First-principles data

Calculations on substitutional nitrogen on the oxygen site (N_O) (site 1 of 2) in paramelaconite (Cu₄O₃) (x_N = 8.33%) with PBEsol yield a DOS within ~0.4 eV of EF of 0.399 states/eV per atom, a spin polarization near the Fermi level of -0.34 %, a net spin magnetic moment per cell of 2.237 Bohr magnetons and a largest atomic spin magnetic moment of 0.320 Bohr magnetons.